Simulation summary

crystal, symmetry, functional, ratio of the density of states at the Fermi level to its mean on the fuller side, mean density of states on the fuller side [per eV per atom]
Zr2Al3C4, P63/mmc, DFT-r2SCAN, 0.698, 0.15